HSE06 predicts that a nearest-neighbor F_{O}–C_{O} pair in monoclinic hafnia (remark: C_O–F_O(+7) has rearranged away from the named sites; C_O–F_O(+7) may not be converged) has a metastable transition level above valence band (+7/+6) of 2.56 eV and a metastable transition level below conduction band (+7/+6) of 3.12 eV.
HSE06 gives C on O's site next to a vacancy of O in monoclinic ZrO2 (P21/c) (remark: C_O–v_O(+6) may not be converged) a metastable transition level above valence band (+6/+5) of 2.77 eV and a metastable transition level below conduction band (+6/+5) of 2.43 eV.